We ran an optimally tuned hybrid (PBE-based) on BaCu2S2 (space group Pnma) and found that its tuned fraction of short-range exact exchange is 26.5 % and its second central moment of the Wannier function used in the tuning procedure is 0.68 Å².